At the r2SCAN+rVV10 level, the reaction Ta(NMe2)5 → Ta(NMe2)4* + NMe2* (Ta(NMe2)5 = pentakis(dimethylamido)tantalum) at a full inhibitor layer of (dimethylamino)trimethylsilane (bound by SiMe3(NMe2) → SiC5H14N* + ½ H2; 2.0 per nm²) on bare W(110) surface (1.48 nm² of surface per supercell) (remark: the inhibitors move aside, over an unknown barrier) shows a reacting Ta-N distance at the transition state of 2.96 Å and a reacting N-W distance at the transition state of 2.29 Å.